DFT results

- amorphous SiO₂ with a surface concentration of 1.4 free –OH sites/nm², etch step (*O)3Si(OH) + HF(g) → (*O)2SiF(OH) + *OH (HF breaking the Si-O back bond), reaction site: Si, initial bonds to O: 1.62, 1.64, 1.64 and 1.66 Å, bond broken: 1.64 Å, cell area: 1.45 nm²: transition-state theory on r2SCAN+rVV10 (remark: this method missed its lab check on barriers; a lower adsorbed state, with the proton already passed, may exist; one patch of a glass that a learned potential made; one site of one small amorphous model; the surface is metastable, as it has a lower form) common logarithm of the rate coefficient in s⁻¹ for crossing the barrier from the adsorbed state at 25 °C -4.8, common logarithm of the rate coefficient in s⁻¹ for crossing the barrier from the adsorbed state at 250 °C 2.3, common logarithm of the rate coefficient in s⁻¹ for crossing the barrier from the adsorbed state at 600 °C 6.1
- O₂(a) → 2 O(a), NiSi(111), Ni/Si termination: harmonic transition-state theory on RPBE//rev-vdW-DF2 (remark: it probably has a faster way to split) log10(kf/s⁻¹) at 200 °C 12.8, log10(kf/s⁻¹) at 300 °C 12.8, log10(kf/s⁻¹) at 400 °C 12.8, log10(k_rev/s⁻¹) at 300 °C, per site at unit coverages -21.8, log10 of the reaction probability per gas-surface collision at 300 °C 0.0
- one Sb atom on free-standing monolayer 1H-MoTe2 with two Te vacancies, one in each face and as close as they can be, where it lands, in a periodic sheet of 61 atoms: HSE06+rVV10 on r2SCAN+rVV10 geometries HOMO level, with the atom-side vacuum level as zero -5.22 eV, lowest unoccupied level relative to vacuum on the atom side -4.75 eV
- gaseous SiH3SiH2SiH2SiH2: ωB97M-V//ωB97X-D3(BJ) (remark: not checked against measurements) AIE (cation rearranges) 6.34 eV
- Al(CH3CH(CH2)CH3)3 adsorbed on Al-terminated θ-CuAl2(001) precovered with 1.6 dmap per nm², 1.83 nm² cell, dmap: 1-dimethylamino-2-propoxide: optB88-vdW//rev-vdW-DF2 (remark: the same calculation in rev-vdW-DF2 missed its lab check on clean surfaces; an adsorbed state may be short-lived; only a state on top of the layer, and a chemisorbed one may have been missed; it may split as it lands) E_ads (negative if bound) -1.09 eV
- the aqueous cleavage of the In-O bond of InF2(H2O)-OIn(OH)2(H2O) (a cluster model of In2O3) by HF with H3O⁺, 3 further explicit waters, etchant at 1 mol/L, its parts already together, a path on which the metal first binds the new group: ωB97M-V/SMD//B3LYP-D4 (remark: this method missed its lab check; in ωB97M-V/SMD it lies below a neighboring minimum, so is no barrier from that side; includes the metal's uptake of water; the metal may hold too few waters; forms with a further bridge, which can be much lower, were left out) ΔG‡(TS2) with respect to the separated reactants for In–O bond scission at 25 °C -105.3 kJ/mol
- single Na atom on freestanding 1H-phase MoS₂ monolayer with both S atoms removed from each of two neighbouring columns: RPBE on r2SCAN+rVV10 geometries (remark: the same calculation in r2SCAN+rVV10 missed its lab check; a lower state that displaces an atom of the sheet isn't counted) binding energy at the most stable site, relative to the free atom (positive = bound) 2.20 eV, ΔE_min (ref. adatom on pristine sheet) -1.33 eV
- oxidative addition reaction Ru(C₆H₆) + H₂O → RuH(C₆H₆)(OH) in the gas phase: r2SCAN-D4//ωB97X-D3(BJ) (ωB97X-V for some structures) (remark: the same calculation in ωB97M-V missed its lab check on activation energies) ΔH‡ (298 K, triplet path, vs. separated reactants) -2.0 kJ/mol